Simulation summary

- TiVRuSn (F4̄3m, No. 216), (110)-oriented surface, 4.4 Å film: vdW-DF-cx density of states within about 0.2 eV of the Fermi level 0.828 states/eV per atom, spin polarisation near the Fermi level 58.12 %, largest spin moment on one atom 2.299 μB